crystal & symmetry & system & functional & remark & result \\
\hline
corundum (aluminum(III) oxide) & - & Zn-vacancy pair (Zn$_{\mathrm{Al}}$–V$_{\mathrm{Al}}$), lowest-energy configuration for each charge state & HSE06 & the supercell may bias an open shell's anisotropy; not checked against measurements & lowest principal value of the elastic dipole (positive if it expands the crystal) (charge -2, Fermi level at the valence band top) 6.4 eV; middle principal value of the elastic dipole (positive if it expands the crystal) (charge -2, Fermi level at the valence band top) 20.3 eV; highest principal value of the elastic dipole (positive if it expands the crystal) (charge -2, Fermi level at the valence band top) 23.5 eV \\
gas-phase reaction MoO$_2$(NH$_2$)Br + NH$_3$ → MoO$_2$(NH$_2$)$_2$ + HBr & - & - & transition-state theory with Eckart tunneling on PBE0-D3(BJ)//ωB97X-D3(BJ) & the same calculation in ωB97M-V missed its lab check on rates & log10 of the rate constant in cm³ molecule⁻¹ s⁻¹ (100 °C, high-pressure limit) -20.3; log10 of the rate constant in cm³ molecule⁻¹ s⁻¹ (200 °C, high-pressure limit) -18.9; log10 of the rate constant in cm³ molecule⁻¹ s⁻¹ (300 °C, high-pressure limit) -17.9; log10 of the rate constant in cm³ molecule⁻¹ s⁻¹ (400 °C, high-pressure limit) -17.2 \\
β-Ga$_2$O$_3$(010), hydroxylated, terminal OH 5.8 nm⁻², bridging OH 5.8 nm⁻² & - & reaction O-H* + Ga(tBu)3 → O-Ga(tBu)2* + isobutane (first ligand exchange), 1.37 nm² supercell & HSE06-D3(BJ)//r²SCAN+rVV10 & not checked against measurements & adsorption energy before reaction (negative if bound) -1.12 eV; reaction energy (from the separated reactants to the separated products) -2.13 eV; reaction energy (from the separated reactants to the separated products, at the best site found) -2.42 eV; reaction energy (from the separated reactants to the adsorbed products, before desorption) -2.47 eV; desorption energy of the gaseous product 0.34 eV \\
indium gallium zinc oxide (InGaZnO$_4$) & P2/m & Sn-vacancy pair (Sn$_{\mathrm{In}}$–V$_{\mathrm{Zn}}$), ordered cation arrangement, at the In site with 6 O nearest neighbours, mean distance 2.19 Å, net magnetization 1 μB in charge state 0 and 0 μB in charge state -1 & r2SCAN & one charge is never the lowest (negative U); such barriers missed their lab check, and real ones can be far lower & classical capture barrier from the configuration-coordinate curves (electron capture at charge 0) 0.61 eV \\
bare Si(100) p(2×2) surface with tilted dimers & - & N atom (bonded to H, C and Si) of intact adsorbed SiH2(NHtBu)2, adsorbed at a surface density of 0.42 × 10¹⁴ per cm² & r²SCAN on r²SCAN+rVV10 geometries & at best metastable, as a reacted form is lower & Bader charge of N (ground state) -1.63 e; Bader charge of N (with the core hole, counting its charge) -1.42 e; adsorbate's gain of Bader electrons with the core hole (which overstates the charge transfer) 0.23 \\
Re atom occupying an Ru site in amorphous Ru$_{46}$W$_{28}$N$_{26}$ & - & mean across local environments, one per site & PBEsol on r²SCAN geometries & not checked against measurements; a learned potential made the glass; only 2 sites gave a value; sites were chosen for an easy hop of the host's atom & binding energy to a neighbouring Ru vacancy (positive if they attract) -0.04 eV; barrier to hop into a neighbouring Ru vacancy 1.28 eV; activation energy of the vacancy hop relative to Ru's own (barrier difference less binding) 0.44 eV \\
Ge(100)-(2×1), with one Br on each dimer atom & - & etch step (*Ge)2GeBr2 + HCl(g) → (*Ge)GeBr2Cl + *GeH (HCl breaking the Ge-Ge back bond; once the site has reacted with 1 Br2), 1.28 nm² cell & r²SCAN+rVV10 & includes the strain of a crowded layer; one ligand starts as a bridge to another atom; other bonds change too & zero-point correction to the activation barrier (from an intermediate) 0.00 eV; zero-point correction to the transition-state energy (relative to the separated reactants) -0.01 eV; zero-point correction to the reaction energy (from the separated reactants to the product) 0.05 eV \\
alpha-quartz silicon(IV) oxide & P3$_2$21 & C-Li pair (C$_{\mathrm{O}}$–Li$_{\mathrm{i}}$), lowest-energy configuration for each charge state & HSE06 & the supercell may bias an open shell's anisotropy; not checked against measurements & change in formation energy at a hydrostatic volume change of -1.5% (charge 0) 33 meV; change in formation energy at a hydrostatic volume change of +1.5% (charge 0) -27 meV; change in formation energy at -2% biaxial strain in the (001) plane (charge 0) 91 meV; change in formation energy at +2% biaxial strain in the (001) plane (charge 0) -76 meV; change in formation energy at -1% strain under uniaxial stress along [100] in the most favourable orientation (charge 0) -1 meV; change in formation energy at +1% strain under uniaxial stress along [100] in the most favourable orientation (charge 0) -44 meV \\
excess Ru atom in non-crystalline La$_2$Hf$_2$O$_7$ & - & +2 charge state, Fermi level at the middle of the gap, averaged over supercells using the most stable site in each & PBEsol on r²SCAN geometries & not checked against measurements; a learned potential made the glass; the glass settled further in some cells & solution energy (against bulk Ru) 3.06 eV; solution energy (against a free Ru atom) -4.71 eV \\
a-Y$_2$O$_3$ & - & one Ar atom, in the limiting constriction of one cell, whose centre lies 1.69 Å from the nearest atom of the undistorted network, shortest contact 2.68 Å for Ar···O & PBE0-D3(BJ) on r²SCAN+rVV10 geometries & not checked against measurements; a learned potential made the glass; bonds of the glass change; what the saddle joins is unconfirmed; a lower path may be missing; the top is approximate, as no saddle converged & barrier to permeation (highest point of the easiest path through the glass, relative to the free gas) 3.80 eV; barrier to diffusion (highest point of the easiest path through the glass, relative to the lowest site) 3.02 eV \\
rutile TiO2 & P42/mnm & Ta on Ti's site, net spin 0 μB at charge +1 and 1 μB at charge 0 & HSE06 & depends on the cell's size; the host also self-traps holes; such barriers missed their lab check, and real ones can be far lower & classical capture barrier from the configuration-coordinate curves (hole capture at charge 0) 1.42 eV; Marcus capture barrier (hole capture at charge 0) 2.10 eV \\
hydroxylated monoclinic ZrO$_2$ (-111) facet with 4.5 μ-OH groups per nm² & - & Al atom (bonded to 2 C and Cl, and to 2 O of the surface) of intact adsorbed AlMe2Cl, adsorbed at a surface density of 0.75 × 10¹⁴ per cm² & r²SCAN ΔSCF on r²SCAN+rVV10 geometries & not checked against measurements; partly dissociated, with a bond stretched by over 18%; a bond of the surface opens & core-level Al 2p3/2 binding-energy shift (relative to Al bonded to 2 C and Cl in gaseous AlMe2Cl) -2.71 eV; initial-state part of the Al 2p3/2 shift (relative to Al bonded to 2 C and Cl in gaseous AlMe2Cl) -1.27 eV; final-state (screening) part of the Al 2p3/2 shift (relative to Al bonded to 2 C and Cl in gaseous AlMe2Cl) -1.44 eV \\
gallium mononitride (GaN) & - & Fe-Be pair (Fe$_{\mathrm{Ga}}$–Be$_{\mathrm{i}}$), charge +2, spin 5/2, about Cs symmetry, nucleus: N with 3 Ga at 1.94 to 1.96 Å and 1 Fe at 1.96 Å, 1.96 Å from the atom with the most spin & r²SCAN on HSE06 geometries & - & quadrupole coupling eQVzz/h of ¹⁴N -0.54 MHz; net spin on the atom (in its Voronoi cell) 0.202 electrons \\
β-trisilicon tetranitride & - & Tc substituting for Si (Tc$_{\mathrm{Si}}$), net magnetization 0 μB (q = -3), 1 μB (q = -4), metastable geometry for q = -4 & DD-r²SCAN & one charge is never the lowest (negative U); an unsure charge correction & transition level above valence band (-3/-4) 6.29 eV; transition level below conduction band (-3/-4) 0.66 eV \\
clean (0001) surface of ruthenium & - & Zn atom (bonded to 2 C, and to 2 Ru of the surface) of intact adsorbed ZnMe2, adsorbed at a surface density of 0.99 × 10¹⁴ per cm² & RPBE ΔSCF on r²SCAN+rVV10 geometries & its lab check passed, but had no case like this; its calibration, in a metal, may not carry over; at best metastable, as a reacted form is lower & core-level Zn 2p3/2 binding energy (from the Fermi level, calibrated to one measured line) 1021.40 eV \\
hexagonal boron nitride & - & B-on-N antisite defect (B$_{\mathrm{N}}$), μ$_{tot}$(q = +1) = 1 μB, μ$_{tot}$(q = 0) = 0 μB & HISS & such values missed their lab check & relaxation energy (charge +1, from the geometry of charge 0) 0.69 eV; relaxation energy (charge 0, from the geometry of charge +1) 1.77 eV \\
the aqueous cleavage of the Si-F bond of Si(SiH3)3-F (a cluster model of silicon after a halogen's etch) by water & - & 2 further explicit waters, in pure water, associative path & PBE0-D3(BJ)/SMD//B3LYP-D4 & this method missed its lab check & Gibbs energy barrier at 25 °C (largest rise from the reactants or any minimum reached first) 75.7 kJ/mol; log10 of the Eyring rate per bond in s⁻¹ (25 °C, in pure water) -0.5 \\
CH2C(O)CHCC adsorbed on Rh(100) & - & - & r²SCAN+rVV10//rev-vdW-DF2 & the same calculation in rev-vdW-DF2 missed its lab check & formation energy (against CH4(g), H2O(g) and H2(g)) 5.25 eV \\
gaseous MoCpMe2 & - & name: (cyclopentadienyl)dimethylmolybdenum & binary-encounter-Bethe (BEB) theory on G0W0 levels//ωB97X-D3(BJ) & not checked against measurements; a ground state's spin is unsure & total electron-impact ionization cross section at 50 eV 24.8 Å²; total electron-impact ionization cross section at 70 eV 25.7 Å²; total electron-impact ionization cross section at 100 eV 24.6 Å²; total electron-impact ionization cross section at 200 eV 19.2 Å²; total electron-impact ionization cross section at 500 eV 11.1 Å²; total electron-impact ionization cross section at 1000 eV 6.69 Å² \\
indium monophosphide (InP) & - & Pt substituting for In (Pt$_{\mathrm{In}}$), lowest-energy configuration for each charge state & HSE06 & the spin is unsure & isotropic principal value of the elastic dipole (positive if it expands the crystal) (charge 0) -5.7 eV \\
amorphous HfO2 with 6.7 OH per nm², then modified (OH replaced by F: 1.7 per nm²) & - & recoil ejection of HfF from the surface, kick along the outward normal to the group HfF as a whole, which has 5 Hf-O bonds to the surface and whose Hf lies 3.22 Å below the highest atom, 1.19 nm² cell at 0 K, one trajectory after a recoil of 17.91 eV, the departing fragment being the kicked atoms with any ligands that hung on them, less any that have broken away & r²SCAN molecular dynamics & may be off, as the trajectory didn't conserve energy well; a learned potential made the glass & magnetic moment within the departing fragment's atomic spheres (at 133.3 fs) 0.00 μB; magnetic moment within the departing fragment's atomic spheres (at 164.43 fs) 0.00 μB; magnetic moment within the departing fragment's atomic spheres (at 198.84 fs) 0.00 μB; magnetic moment within the departing fragment's atomic spheres (at 236.04 fs) 0.00 μB; magnetic moment within the departing fragment's atomic spheres (at 272.04 fs) 0.00 μB; magnetic moment within the departing fragment's atomic spheres (at 305.04 fs) 0.00 μB \\
α-In$_2$Se$_3$-structured Al$_2$Te$_3$ single layer & - & uniform polarization reversal at fixed lattice & PBEsol & not checked against measurements; the gap closes away from the polar form, so it's sensitive to the k-mesh & switching barrier 66.97 meV per 5-atom cell \\
amorphous In-Ga-Zn-O (In:Ga:Zn = 3:1:1) & - & Ga atom (with a share of the trapped electrons; neighbours O at 1.83, 1.86 and 1.86 Å; nearest metal In at 2.76 Å; 1.73 Å from the defect) at an O vacancy (charge 0; the missing O was bonded to 2 In and 1 Ga; nearest metals In at 1.6 Å, Ga at 1.7 Å, In at 2.2 Å, In at 3.1 Å and Zn at 3.5 Å) & LAK on r²SCAN geometries & such values missed their lab check; a learned potential made the glass & quadrupole coupling C_Q of ⁷¹Ga 10.9 MHz; field-gradient asymmetry η 0.31 \\
AlN(0001) with 3/4 ML of F (1 ML = one per top-layer Al atom) & - & surface Al atom (bonded to F and 3 N; 1.7 Å below the adsorbate-free surface's top heavy atom; one of 3 alike) beside intact adsorbed ZnEt2, adsorbed at a surface density of 1.00 × 10¹⁴ per cm² & r²SCAN ΔSCF on r²SCAN+rVV10 geometries & its lab check passed, but had no case like this; the slab has an unscreened polarization field; the slab's own field lowers the top's lines by roughly 0.55 eV against the substrate's; its calibration, in a metal, may not carry over; at best metastable, as a reacted form is lower; a bond of the surface opens & core-level Al 2p3/2 binding energy (from the vacuum level of the adsorbate-free surface, calibrated to one measured line) 79.70 eV \\
clean Cu(111) + 4.6 O/nm² & - & recoil ejection of CuO from the surface, kick along the outward normal to the group CuO as a whole with ligands that it shared with its neighbours, which has 9 Cu-Cu and 2 O-Cu bonds to the surface and whose Cu lies 1.10 Å below the highest atom, 0.66 nm² cell at 0 K & r2SCAN & this method missed its lab check on differences between elements' cohesive energies & frozen-atom removal energy (to take neutral CuO far away with every atom frozen) 6.36 eV \\
distorted, bare (100) slab of cubic TaN & - & surface Ta atom (bonded to 5 N, and to Sn of the adsorbate; 0.7 Å below the adsorbate-free surface's top heavy atom) beside reacted Sn(NMe2)4 (split into C6H18N3Sn (on Ta) and C2H6N (on Ta)), adsorbed at a surface density of 0.65 × 10¹⁴ per cm² & RPBE ΔSCF on r²SCAN+rVV10 geometries & its lab check passed, but had no case like this; the thin slab distorts; the surface is metastable, as it has a lower form; the slab is probably too thin, so it may be 0.4 eV off; other products may be lower & core-level Ta 4f7/2 binding-energy shift (relative to the substrate's own line) -0.28 eV \\
third transition state in the aqueous cleavage of the Si-As bond of SiF3-AsH2 (a cluster model of arsenic-doped silicon) by HF & - & 3 further explicit waters, etchant at 1 mol/L, associative path; at this point: Si-As breaks and H transfer & ωB97M-V/SMD//B3LYP-D4 & - & Si-As Wiberg bond order (bond to the leaving group) 0.66; intrinsic atomic orbital charge on the central Si 1.82 e; intrinsic atomic orbital charge on the leaving As -0.08 e \\
a-GeSe & - & reaction Ge-Se + H2O → Ge-OH + H-Se of one molecule with one Ge-Se bond, for a single 2.43 Å bond selected for its low transition-state energy, attacked Ge coordinated by 2 Se and 2 Ge, leaving Se by 2 Ge, Ge–Se–Ge angle 94° & r²SCAN+rVV10 & barely checked against measurements; a learned potential made the glass; probably about 0.2 eV too low, to judge by coupled cluster on molecules; the highest of 2 saddles & transition-state energy (relative to the free gas and the empty glass) 0.43 eV; activation barrier (from the molecule's lowest state beside the bond) 0.68 eV \\
gas-phase reaction SnCl$_4$ + CH$_3$CH$_2$OH → Sn(CH$_3$CH$_2$O)Cl$_3$ + HCl & - & - & ωB97X-D3(BJ) & - & Sn-O distance (new bond in the first product) 1.92 Å; Sn-O Mayer bond order (new bond in the first product) 0.96; Hirshfeld charge on the Sn in the first product 0.62 e; H-Cl distance (new bond in the second product) 1.28 Å; H-Cl Mayer bond order (new bond in the second product) 0.99 \\
the aqueous cleavage of the Si-Si bond of Si(OSiH3)2(SiH3)-SiH3 (a cluster model of silicon under its native oxide) by F⁻ & - & 3 further explicit waters, etchant at 1 mol/L, an alternative to the lowest path found, associative path & ωB97M-V/C-PCM//B3LYP-D4 & this method missed its lab check; rough, as a constrained structure stands in for a saddle & Gibbs energy barrier at 25 °C (largest rise from the reactants or any minimum reached first) 58.4 kJ/mol \\
reaction Ir(C2H4)2(acac)* → Ir(CH3C(O)CC(CH3)O)(C2H4)2* + H* on Ir(211) precovered with 4.4 Al per nm² & - & 1.82 nm² cell, acac: acetylacetonate & harmonic transition-state theory on rev-vdW-DF2 & this method missed its lab check on clean surfaces' barriers; the barrier may be far too high, as the path may not begin at the reactant's lowest pose; may be too fast, as any rise to the separated fragments isn't counted & log10 of the reaction probability per collision from the gas (300 °C) 0.0 \\
aqueous conversion of [Al(C10H13N2O8)(H2O)] (octahedral, singlet, ligand bound by 2 amine N and 3 carboxyl O, protonated at carboxyl O) to [Al(C10H13N2O8)] (octahedral, singlet, ligand bound by 2 amine N and 4 carboxyl O, protonated at carboxyl O) & - & balanced by liquid water; ligand, in any protonation state: ethylenediaminetetraacetate & LC-ωPBE-D3(BJ)/SMD//B3LYP-D4 with no outer waters & not checked against measurements & standard Gibbs energy change at 25 °C -2.3 kJ/mol \\